Relaxed structures from a DFT study of Si2Cl6 adsorbed on Ni/Si-terminated NiSi(111) precovered with 1.9 (Cp) per nm²

They can include metastable forms and reference structures, such as a clean host or a free molecule. Learned potentials proposed many of the starting structures, and made any amorphous part.

A slab (C15Cl6H15Ni56Si66), relaxed in rev-vdW-DF2 with the first 68 atoms held:
158
Lattice="12.7812 0 0 -2.3901 12.0786 0 0 0 27.5" pbc="T T F"
Si 12.391 1.375 6
Si 5.402 4.395 6
Si 11.195 7.415 6
Si 4.207 10.434 6
Ni 7.761 0.351 6.214
Ni 0.773 3.371 6.214
Ni 6.566 6.391 6.214
Ni -0.422 9.41 6.214
Si 2.795 2.331 6.349
Si 8.588 5.351 6.349
Si 1.6 8.37 6.349
Si 7.393 11.39 6.349
Si 8.068 2.721 6.425
Si 1.08 5.741 6.425
Si 6.873 8.76 6.425
Si -0.115 11.78 6.425
Ni 10.09 1.681 6.56
Ni 3.102 4.701 6.56
Ni 8.895 7.721 6.56
Ni 1.907 10.74 6.56
Si 5.46 0.657 6.774
Si 11.253 3.677 6.774
Si 4.265 6.697 6.774
Si 10.058 9.716 6.774
Ni 4.741 2.824 7.511
Ni 10.534 5.844 7.511
Ni 3.546 8.863 7.511
Ni 9.339 11.883 7.511
Ni 1.213 1.257 7.78
Ni 7.007 4.277 7.78
Ni 0.018 7.296 7.78
Ni 5.811 10.316 7.78
Si 7.483 0.404 8.517
Si 0.494 3.424 8.517
Si 6.288 6.443 8.517
Si -0.701 9.463 8.517
Ni 8.646 2.4 8.731
Ni 1.658 5.42 8.731
Ni 7.451 8.439 8.731
Ni 0.463 11.459 8.731
Si 10.668 1.36 8.866
Si 3.16 1.75 8.942
Si 3.68 4.379 8.866
Si 8.953 4.77 8.942
Si 9.473 7.399 8.866
Si 1.965 7.789 8.942
Si 2.485 10.419 8.866
Si 7.758 10.809 8.942
Ni 5.182 0.71 9.077
Ni 10.975 3.73 9.077
Ni 3.987 6.749 9.077
Ni 9.78 9.769 9.077
Si 6.345 2.706 9.291
Si -0.643 5.725 9.291
Si 5.15 8.745 9.291
Si -1.838 11.765 9.291
Ni -0.167 1.853 10.028
Ni 5.627 4.873 10.028
Ni -1.362 7.892 10.028
Ni 4.432 10.912 10.028
Ni 9.087 0.286 10.296
Ni 2.099 3.305 10.296
Ni 7.892 6.325 10.296
Ni 0.903 9.345 10.296
Si 8.368 2.453 11.033
Si 1.38 5.472 11.033
Si 7.173 8.492 11.033
Si 0.185 11.512 11.033
Ni 8.336 10.491 11.238
Ni 3.749 1.452 11.273
Ni 9.525 4.472 11.268
Ni 2.535 7.487 11.253
Si 5.769 0.366 11.404
Si 11.513 3.376 11.421
Si 4.037 3.822 11.412
Si 4.549 6.437 11.394
Si 9.856 6.8 11.409
Si 10.352 9.444 11.378
Si 11.037 0.754 11.472
Ni 6.048 2.729 11.548
Si 2.866 9.824 11.495
Ni -0.906 5.73 11.565
Ni 4.895 8.78 11.603
Ni -2.097 11.782 11.568
Si 1.467 1.71 11.729
Si 7.255 4.716 11.847
Si 0.266 7.762 11.817
Si 6.046 10.793 11.767
Ni 7.702 0.891 12.535
Ni 0.639 3.895 12.596
Ni 6.458 6.904 12.613
Ni -0.532 9.946 12.616
Ni 9.947 2.294 12.848
Ni 2.919 5.353 12.805
Ni 8.737 8.338 12.759
Ni 1.786 11.434 12.808
Ni 4.478 3.41 13.602
Ni 10.402 6.399 13.608
Si 2.249 7.451 13.644
Si 8.016 10.351 13.645
Ni 11.622 0.324 13.692
Si 3.354 1.363 13.66
Si 9.222 4.364 13.665
Ni 3.447 9.489 13.736
Ni 1.064 1.653 13.876
Si 6.438 2.331 13.895
Si 4.843 5.723 13.928
Si 10.617 8.752 13.926
Si -0.201 5.54 13.99
Ni -0.086 7.768 14.039
Ni 5.682 10.78 13.952
Si 3.722 11.898 14.025
Si 11.829 2.668 14.055
Ni 6.877 4.593 14.09
Si 5.644 8.559 14.092
Si -1.399 11.529 14.083
Si 9.404 0.497 14.155
Si 2.281 3.659 14.236
Si 8.189 6.657 14.181
Si 1.207 9.769 14.207
C 0.106 4.702 15.725
C 5.034 6.356 15.744
C 10.811 9.371 15.75
C 11.958 3.464 15.84
C 5.995 7.579 15.759
C -1.029 10.61 15.774
C 7.429 6.976 15.913
C 0.416 10.041 15.935
C 1.539 4.135 15.97
H 10.959 3.703 16.237
C 5.874 5.195 16.214
C -1.099 8.216 16.171
C 7.196 5.538 16.304
H 4.089 6.512 16.286
C 0.218 8.585 16.271
H 9.874 9.494 16.314
H 11.277 7.242 16.448
H 5.454 4.234 16.515
H 2.2 4.855 16.48
H -0.132 5.432 16.522
H 8.072 7.542 16.605
H 1.021 7.946 16.644
H 5.78 8.247 16.61
H 1.036 10.601 16.647
H -1.269 11.284 16.614
C -0.02 2.499 16.663
C 1.274 2.871 16.741
H 7.984 4.896 16.698
Cl 8.481 2.087 17.021
H 12.344 1.574 17.067
H 2.064 2.297 17.23
Cl 4.924 0.941 17.45
Cl 3.684 9.88 17.723
Cl 7.31 11.119 17.753
Si 8.41 0.518 18.345
Si 3.803 11.778 18.483
Cl 8.995 1.208 20.184
Cl 3.219 11.734 20.448

A slab (C15Cl6H15Ni56Si66), relaxed in rev-vdW-DF2 with the first 68 atoms held:
158
Lattice="12.7812 0 0 -2.3901 12.0786 0 0 0 27.5" pbc="T T F"
Si 12.391 1.375 6
Si 5.402 4.395 6
Si 11.195 7.415 6
Si 4.207 10.434 6
Ni 7.761 0.351 6.214
Ni 0.773 3.371 6.214
Ni 6.566 6.391 6.214
Ni -0.422 9.41 6.214
Si 2.795 2.331 6.349
Si 8.588 5.351 6.349
Si 1.6 8.37 6.349
Si 7.393 11.39 6.349
Si 8.068 2.721 6.425
Si 1.08 5.741 6.425
Si 6.873 8.76 6.425
Si -0.115 11.78 6.425
Ni 10.09 1.681 6.56
Ni 3.102 4.701 6.56
Ni 8.895 7.721 6.56
Ni 1.907 10.74 6.56
Si 5.46 0.657 6.774
Si 11.253 3.677 6.774
Si 4.265 6.697 6.774
Si 10.058 9.716 6.774
Ni 4.741 2.824 7.511
Ni 10.534 5.844 7.511
Ni 3.546 8.863 7.511
Ni 9.339 11.883 7.511
Ni 1.213 1.257 7.78
Ni 7.007 4.277 7.78
Ni 0.018 7.296 7.78
Ni 5.811 10.316 7.78
Si 7.483 0.404 8.517
Si 0.494 3.424 8.517
Si 6.288 6.443 8.517
Si -0.701 9.463 8.517
Ni 8.646 2.4 8.731
Ni 1.658 5.42 8.731
Ni 7.451 8.439 8.731
Ni 0.463 11.459 8.731
Si 10.668 1.36 8.866
Si 3.16 1.75 8.942
Si 3.68 4.379 8.866
Si 8.953 4.77 8.942
Si 9.473 7.399 8.866
Si 1.965 7.789 8.942
Si 2.485 10.419 8.866
Si 7.758 10.809 8.942
Ni 5.182 0.71 9.077
Ni 10.975 3.73 9.077
Ni 3.987 6.749 9.077
Ni 9.78 9.769 9.077
Si 6.345 2.706 9.291
Si -0.643 5.725 9.291
Si 5.15 8.745 9.291
Si -1.838 11.765 9.291
Ni -0.167 1.853 10.028
Ni 5.627 4.873 10.028
Ni -1.362 7.892 10.028
Ni 4.432 10.912 10.028
Ni 9.087 0.286 10.296
Ni 2.099 3.305 10.296
Ni 7.892 6.325 10.296
Ni 0.903 9.345 10.296
Si 8.368 2.453 11.033
Si 1.38 5.472 11.033
Si 7.173 8.492 11.033
Si 0.185 11.512 11.033
Ni 3.74 1.426 11.235
Ni 8.33 10.51 11.247
Ni 9.519 4.471 11.271
Ni 2.552 7.496 11.256
Si 5.744 0.368 11.394
Si 11.557 3.396 11.399
Si 4.054 3.766 11.449
Si 4.54 6.409 11.39
Si 9.831 6.845 11.413
Si 10.354 9.463 11.396
Si 2.867 9.817 11.433
Si 11.048 0.771 11.485
Ni 6.084 2.709 11.561
Ni -0.934 5.756 11.561
Ni 4.89 8.759 11.569
Ni -2.094 11.803 11.603
Si 1.452 1.738 11.764
Si 7.229 4.742 11.821
Si 0.281 7.737 11.759
Si 6.064 10.779 11.824
Ni 0.707 3.911 12.539
Ni 7.654 0.883 12.613
Ni 6.438 6.928 12.617
Ni -0.526 9.92 12.606
Ni 9.961 2.387 12.796
Ni 2.947 5.295 12.811
Ni 8.754 8.427 12.786
Ni 1.737 11.327 12.798
Si 3.415 1.293 13.635
Si 9.174 4.413 13.647
Ni 10.294 6.454 13.612
Ni 3.406 9.398 13.642
Si 8.058 10.489 13.643
Ni 11.627 0.458 13.718
Ni 4.644 3.348 13.659
Si 2.226 7.365 13.66
Ni 1.084 1.744 13.942
Si -0.576 5.323 13.93
Si 4.822 5.732 13.936
Ni -0.115 7.565 13.917
Si 3.636 11.755 13.928
Si 11.895 2.841 14.032
Si 10.674 8.728 14.005
Si -1.343 11.605 14.035
Si 6.812 2.489 14.059
Ni 6.888 4.729 14.07
Si 5.577 8.539 14.058
Ni 5.72 10.772 14.053
Si 9.396 0.712 14.193
Si 2.424 3.53 14.174
Si 8.135 6.783 14.201
Si 1.15 9.612 14.229
C 6.237 0.317 15.741
C -1.031 10.702 15.727
C 7.17 1.562 15.758
C 5.006 6.36 15.753
C 5.925 7.614 15.769
C 10.799 9.476 15.805
C 8.62 1.001 15.924
C 7.379 7.065 15.937
C 0.392 10.103 15.954
C 5.887 5.223 16.202
H 9.805 9.722 16.213
C 4.723 11.248 16.174
H 5.305 0.436 16.311
C 7.199 5.611 16.299
H 4.06 6.472 16.301
C 6.038 11.626 16.275
H 5.492 4.251 16.499
H 4.322 10.276 16.464
H 1.064 10.797 16.484
H -1.258 11.417 16.538
H 9.246 1.571 16.627
H 6.926 2.229 16.605
H 8 7.644 16.639
H 5.674 8.282 16.612
C -1.192 8.468 16.589
H 8.011 4.988 16.678
C 0.108 8.822 16.683
H 6.844 10.995 16.653
Cl 1.257 5.397 16.952
H 11.165 7.535 16.965
H 0.888 8.226 17.158
Cl 3.12 1.556 17.588
Cl -0.219 1.716 17.873
Si 1.562 2.274 18.713
Si 1.716 4.609 18.787
Cl 3.635 5.138 19.292
Cl 0.409 5.348 20.182
Cl 1.701 1.52 20.613

A slab (C15Cl6H15Ni56Si66), relaxed in rev-vdW-DF2 with the first 68 atoms held:
158
Lattice="12.7812 0 0 -2.3901 12.0786 0 0 0 27.5" pbc="T T F"
Si 12.391 1.375 6
Si 5.402 4.395 6
Si 11.195 7.415 6
Si 4.207 10.434 6
Ni 7.761 0.351 6.214
Ni 0.773 3.371 6.214
Ni 6.566 6.391 6.214
Ni -0.422 9.41 6.214
Si 2.795 2.331 6.349
Si 8.588 5.351 6.349
Si 1.6 8.37 6.349
Si 7.393 11.39 6.349
Si 8.068 2.721 6.425
Si 1.08 5.741 6.425
Si 6.873 8.76 6.425
Si -0.115 11.78 6.425
Ni 10.09 1.681 6.56
Ni 3.102 4.701 6.56
Ni 8.895 7.721 6.56
Ni 1.907 10.74 6.56
Si 5.46 0.657 6.774
Si 11.253 3.677 6.774
Si 4.265 6.697 6.774
Si 10.058 9.716 6.774
Ni 4.741 2.824 7.511
Ni 10.534 5.844 7.511
Ni 3.546 8.863 7.511
Ni 9.339 11.883 7.511
Ni 1.213 1.257 7.78
Ni 7.007 4.277 7.78
Ni 0.018 7.296 7.78
Ni 5.811 10.316 7.78
Si 7.483 0.404 8.517
Si 0.494 3.424 8.517
Si 6.288 6.443 8.517
Si -0.701 9.463 8.517
Ni 8.646 2.4 8.731
Ni 1.658 5.42 8.731
Ni 7.451 8.439 8.731
Ni 0.463 11.459 8.731
Si 10.668 1.36 8.866
Si 3.16 1.75 8.942
Si 3.68 4.379 8.866
Si 8.953 4.77 8.942
Si 9.473 7.399 8.866
Si 1.965 7.789 8.942
Si 2.485 10.419 8.866
Si 7.758 10.809 8.942
Ni 5.182 0.71 9.077
Ni 10.975 3.73 9.077
Ni 3.987 6.749 9.077
Ni 9.78 9.769 9.077
Si 6.345 2.706 9.291
Si -0.643 5.725 9.291
Si 5.15 8.745 9.291
Si -1.838 11.765 9.291
Ni -0.167 1.853 10.028
Ni 5.627 4.873 10.028
Ni -1.362 7.892 10.028
Ni 4.432 10.912 10.028
Ni 9.087 0.286 10.296
Ni 2.099 3.305 10.296
Ni 7.892 6.325 10.296
Ni 0.903 9.345 10.296
Si 8.368 2.453 11.033
Si 1.38 5.472 11.033
Si 7.173 8.492 11.033
Si 0.185 11.512 11.033
Ni 2.543 7.47 11.235
Ni 3.732 1.452 11.267
Ni 9.523 4.468 11.252
Ni 8.348 10.511 11.272
Si 5.719 0.355 11.422
Si 11.025 0.802 11.409
Si 11.537 3.419 11.392
Si 4.062 3.781 11.41
Si 4.56 6.425 11.378
Si 10.369 9.426 11.406
Si 9.855 6.804 11.495
Si 2.852 9.812 11.479
Ni -2.135 11.788 11.546
Ni 6.082 2.711 11.565
Ni -0.898 5.761 11.603
Ni 4.891 8.763 11.568
Si 6.066 10.768 11.728
Si 1.462 1.697 11.847
Si 7.253 4.742 11.817
Si 0.253 7.776 11.769
Ni -0.478 9.95 12.538
Ni 7.627 0.877 12.596
Ni 0.666 3.885 12.61
Ni 6.457 6.928 12.618
Ni 9.906 2.333 12.802
Ni 2.945 5.324 12.76
Ni 8.775 8.416 12.806
Ni 1.762 11.352 12.855
Ni 11.467 0.389 13.597
Ni 4.61 3.384 13.609
Si 9.238 4.432 13.643
Si 2.225 7.339 13.642
Si 3.429 1.348 13.663
Ni 10.437 6.47 13.734
Ni 3.44 9.387 13.699
Si 7.952 10.423 13.659
Si 11.83 2.702 13.921
Si 4.825 5.738 13.931
Ni 5.664 10.715 13.875
Si -1.74 11.395 13.888
Si 6.789 2.524 13.988
Ni 6.905 4.753 14.039
Ni -0.108 7.762 13.954
Si 10.711 8.879 14.028
Ni 1.084 1.579 14.091
Si -0.148 5.54 14.091
Si 5.592 8.513 14.084
Si 3.648 11.729 14.056
Si 9.27 0.641 14.236
Si 2.398 3.641 14.179
Si 8.198 6.751 14.205
Si 1.221 9.562 14.183
C 7.095 1.688 15.724
C 12.021 3.33 15.736
C 6.165 0.45 15.841
C 0.2 4.551 15.753
C 5.027 6.358 15.755
C 5.969 7.597 15.776
C 1.634 3.952 15.909
C 7.415 7.03 15.937
C 8.528 1.121 15.97
H 5.166 0.69 16.235
C 0.081 2.166 16.195
C 5.899 5.205 16.176
C 1.405 2.511 16.288
H 11.079 3.484 16.283
C 7.216 5.575 16.276
H 4.092 6.481 16.322
H 12.441 1.205 16.497
H 9.189 1.843 16.477
H 6.857 2.418 16.52
H 5.495 4.23 16.453
H 2.272 4.516 16.607
H 8.019 4.933 16.646
H -0.02 5.213 16.605
H 8.04 7.594 16.645
H 5.729 8.273 16.615
H 2.192 1.866 16.68
C 4.578 11.567 16.668
C 5.872 11.939 16.746
H 4.16 10.645 17.077
Cl 0.134 11.154 17.091
H 6.662 11.369 17.239
Cl 9.663 10.417 17.477
Cl 10.704 6.769 17.726
Cl 1.174 7.607 17.819
Si -1.248 10.25 18.309
Si -0.679 7.975 18.613
Cl -1.241 11.216 20.117
Cl -0.632 7.557 20.62

A slab (C15Cl6H15Ni56Si66), relaxed in rev-vdW-DF2 with the first 68 atoms held:
158
Lattice="12.7812 0 0 -2.3901 12.0786 0 0 0 27.5" pbc="T T F"
Si 12.391 1.375 6
Si 5.402 4.395 6
Si 11.195 7.415 6
Si 4.207 10.434 6
Ni 7.761 0.351 6.214
Ni 0.773 3.371 6.214
Ni 6.566 6.391 6.214
Ni -0.422 9.41 6.214
Si 2.795 2.331 6.349
Si 8.588 5.351 6.349
Si 1.6 8.37 6.349
Si 7.393 11.39 6.349
Si 8.068 2.721 6.425
Si 1.08 5.741 6.425
Si 6.873 8.76 6.425
Si -0.115 11.78 6.425
Ni 10.09 1.681 6.56
Ni 3.102 4.701 6.56
Ni 8.895 7.721 6.56
Ni 1.907 10.74 6.56
Si 5.46 0.657 6.774
Si 11.253 3.677 6.774
Si 4.265 6.697 6.774
Si 10.058 9.716 6.774
Ni 4.741 2.824 7.511
Ni 10.534 5.844 7.511
Ni 3.546 8.863 7.511
Ni 9.339 11.883 7.511
Ni 1.213 1.257 7.78
Ni 7.007 4.277 7.78
Ni 0.018 7.296 7.78
Ni 5.811 10.316 7.78
Si 7.483 0.404 8.517
Si 0.494 3.424 8.517
Si 6.288 6.443 8.517
Si -0.701 9.463 8.517
Ni 8.646 2.4 8.731
Ni 1.658 5.42 8.731
Ni 7.451 8.439 8.731
Ni 0.463 11.459 8.731
Si 10.668 1.36 8.866
Si 3.16 1.75 8.942
Si 3.68 4.379 8.866
Si 8.953 4.77 8.942
Si 9.473 7.399 8.866
Si 1.965 7.789 8.942
Si 2.485 10.419 8.866
Si 7.758 10.809 8.942
Ni 5.182 0.71 9.077
Ni 10.975 3.73 9.077
Ni 3.987 6.749 9.077
Ni 9.78 9.769 9.077
Si 6.345 2.706 9.291
Si -0.643 5.725 9.291
Si 5.15 8.745 9.291
Si -1.838 11.765 9.291
Ni -0.167 1.853 10.028
Ni 5.627 4.873 10.028
Ni -1.362 7.892 10.028
Ni 4.432 10.912 10.028
Ni 9.087 0.286 10.296
Ni 2.099 3.305 10.296
Ni 7.892 6.325 10.296
Ni 0.903 9.345 10.296
Si 8.368 2.453 11.033
Si 1.38 5.472 11.033
Si 7.173 8.492 11.033
Si 0.185 11.512 11.033
Ni 9.531 4.45 11.231
Ni 3.729 1.447 11.252
Ni 2.555 7.492 11.27
Ni 8.329 10.511 11.266
Si 5.742 0.397 11.394
Si 11.049 0.763 11.409
Si 11.549 3.408 11.377
Si 4.576 6.408 11.403
Si 10.315 9.413 11.425
Si 2.841 9.861 11.413
Si 4.061 3.785 11.494
Si 9.839 6.791 11.482
Ni 4.854 8.77 11.55
Ni 6.09 2.741 11.601
Ni -0.902 5.746 11.569
Ni -2.103 11.77 11.565
Si 0.273 7.75 11.725
Si 1.459 1.724 11.816
Si 7.242 4.756 11.769
Si 6.059 10.758 11.848
Ni 6.511 6.93 12.537
Ni 7.651 0.867 12.613
Ni 0.663 3.911 12.618
Ni -0.557 9.936 12.592
Ni 9.932 2.307 12.76
Ni 2.98 5.396 12.805
Ni 1.719 11.389 12.808
Ni 8.749 8.334 12.857
Ni 11.593 0.369 13.607
Si 3.443 1.413 13.641
Si 9.212 4.324 13.639
Ni 3.279 9.447 13.603
Ni 4.644 3.451 13.734
Ni 10.428 6.37 13.703
Si 2.151 7.403 13.655
Si 8.022 10.41 13.662
Si 11.811 2.725 13.93
Ni -0.136 7.696 13.869
Si 5.246 8.373 13.895
Si 3.644 11.761 13.926
Ni 1.108 1.739 14.037
Ni 6.883 4.742 13.953
Si 4.919 5.858 14.015
Si -1.394 11.591 13.974
Si 6.834 2.52 14.095
Si -0.197 5.496 14.088
Si 10.635 8.711 14.063
Ni 5.678 10.637 14.093
Si 9.381 0.626 14.181
Si 2.407 3.732 14.206
Si 8.208 6.544 14.194
Si 1.077 9.694 14.246
C 6.222 0.313 15.741
C -1.1 10.766 15.713
C 7.181 1.536 15.761
C 12.014 3.342 15.754
C 0.181 4.576 15.779
C 10.743 9.537 15.837
C 8.617 0.935 15.913
C 1.624 4.001 15.937
C 0.327 10.192 15.976
C 0.1 2.181 16.166
H 9.739 9.794 16.208
C 4.674 11.227 16.199
H 5.279 0.463 16.286
C 1.42 2.543 16.265
H 11.08 3.467 16.322
C 5.998 11.571 16.288
H 12.472 1.208 16.442
H 4.253 10.267 16.503
H 0.991 10.92 16.471
H -1.337 11.504 16.503
H 9.258 1.495 16.611
H 2.221 1.9 16.635
H 6.962 2.203 16.614
H -0.055 5.252 16.619
H 2.251 4.553 16.651
C -1.256 8.594 16.703
H 6.786 10.925 16.678
C 0.039 8.957 16.786
H 11.093 7.688 17.134
Cl 3.382 7.31 17.212
Cl 7.413 8.145 17.151
H 0.813 8.398 17.314
Cl 5.244 4.597 17.819
Si 4.625 6.397 18.568
Si 6.454 7.809 18.933
Cl 5.77 9.592 19.684
Cl 3.616 6.104 20.329
Cl 7.758 6.95 20.258

A slab (C15H15Ni56Si64), relaxed in rev-vdW-DF2 with the first 68 atoms held:
150
Lattice="12.7812 0 0 -2.3901 12.0786 0 0 0 27.5" pbc="T T F"
Si 12.391 1.375 6
Si 5.402 4.395 6
Si 11.195 7.415 6
Si 4.207 10.434 6
Ni 7.761 0.351 6.214
Ni 0.773 3.371 6.214
Ni 6.566 6.391 6.214
Ni -0.422 9.41 6.214
Si 2.795 2.331 6.349
Si 8.588 5.351 6.349
Si 1.6 8.37 6.349
Si 7.393 11.39 6.349
Si 8.068 2.721 6.425
Si 1.08 5.741 6.425
Si 6.873 8.76 6.425
Si -0.115 11.78 6.425
Ni 10.09 1.681 6.56
Ni 3.102 4.701 6.56
Ni 8.895 7.721 6.56
Ni 1.907 10.74 6.56
Si 5.46 0.657 6.774
Si 11.253 3.677 6.774
Si 4.265 6.697 6.774
Si 10.058 9.716 6.774
Ni 4.741 2.824 7.511
Ni 10.534 5.844 7.511
Ni 3.546 8.863 7.511
Ni 9.339 11.883 7.511
Ni 1.213 1.257 7.78
Ni 7.007 4.277 7.78
Ni 0.018 7.296 7.78
Ni 5.811 10.316 7.78
Si 7.483 0.404 8.517
Si 0.494 3.424 8.517
Si 6.288 6.443 8.517
Si -0.701 9.463 8.517
Ni 8.646 2.4 8.731
Ni 1.658 5.42 8.731
Ni 7.451 8.439 8.731
Ni 0.463 11.459 8.731
Si 10.668 1.36 8.866
Si 3.16 1.75 8.942
Si 3.68 4.379 8.866
Si 8.953 4.77 8.942
Si 9.473 7.399 8.866
Si 1.965 7.789 8.942
Si 2.485 10.419 8.866
Si 7.758 10.809 8.942
Ni 5.182 0.71 9.077
Ni 10.975 3.73 9.077
Ni 3.987 6.749 9.077
Ni 9.78 9.769 9.077
Si 6.345 2.706 9.291
Si -0.643 5.725 9.291
Si 5.15 8.745 9.291
Si -1.838 11.765 9.291
Ni -0.167 1.853 10.028
Ni 5.627 4.873 10.028
Ni -1.362 7.892 10.028
Ni 4.432 10.912 10.028
Ni 9.087 0.286 10.296
Ni 2.099 3.305 10.296
Ni 7.892 6.325 10.296
Ni 0.903 9.345 10.296
Si 8.368 2.453 11.033
Si 1.38 5.472 11.033
Si 7.173 8.492 11.033
Si 0.185 11.512 11.033
Ni 2.534 7.487 11.249
Ni 8.335 10.488 11.229
Ni 3.749 1.453 11.269
Ni 9.525 4.472 11.264
Si 5.772 0.371 11.402
Si 11.51 3.375 11.42
Si 4.039 3.822 11.409
Si 4.551 6.441 11.388
Si 9.854 6.803 11.412
Si 10.352 9.445 11.377
Si 11.031 0.749 11.484
Si 2.868 9.824 11.494
Ni 6.053 2.731 11.552
Ni -0.907 5.732 11.564
Ni 4.897 8.783 11.601
Ni -2.098 11.783 11.566
Si 1.466 1.71 11.731
Si 7.256 4.719 11.848
Si 0.265 7.763 11.818
Si 6.046 10.8 11.777
Ni 7.704 0.89 12.539
Ni 0.638 3.897 12.595
Ni 6.46 6.909 12.611
Ni -0.533 9.949 12.616
Ni 2.921 5.358 12.797
Ni 8.737 8.35 12.763
Ni 1.788 11.437 12.801
Ni 9.943 2.289 12.856
Ni 4.485 3.412 13.597
Ni 10.404 6.405 13.609
Si 2.251 7.455 13.638
Si 8.018 10.377 13.635
Ni 11.622 0.335 13.701
Si 3.359 1.369 13.652
Si 9.222 4.369 13.66
Ni 3.453 9.493 13.733
Ni 1.072 1.66 13.882
Si 6.45 2.332 13.904
Si 4.843 5.729 13.917
Si 10.617 8.761 13.929
Si 11.831 2.674 14.046
Si -0.201 5.545 13.989
Ni -0.084 7.774 14.041
Ni 5.691 10.787 13.962
Si 3.723 11.897 14.027
Ni 6.877 4.599 14.094
Si 5.65 8.564 14.096
Si -1.398 11.534 14.083
Si 9.396 0.523 14.239
Si 2.289 3.67 14.226
Si 8.191 6.663 14.179
Si 1.213 9.772 14.199
C 0.111 4.703 15.723
C 5.03 6.352 15.733
C 11.967 3.461 15.832
C 5.995 7.571 15.761
C 10.825 9.376 15.752
C -1.014 10.615 15.775
C 7.427 6.961 15.911
C 0.433 10.047 15.93
C 1.548 4.141 15.96
H 10.969 3.689 16.238
C 5.865 5.179 16.182
C -1.082 8.218 16.16
C 7.192 5.514 16.274
H 4.087 6.503 16.279
C 0.236 8.588 16.259
H 9.893 9.496 16.324
H 11.295 7.245 16.439
H 5.438 4.221 16.479
H 2.205 4.857 16.478
H -0.127 5.429 16.523
C -0.001 2.487 16.634
H 8.068 7.513 16.616
H 1.04 7.949 16.629
H 5.776 8.236 16.613
H 1.062 10.603 16.641
H -1.252 11.288 16.616
C 1.292 2.863 16.712
H 7.975 4.862 16.663
H 12.369 1.554 17.026
H 2.089 2.284 17.183
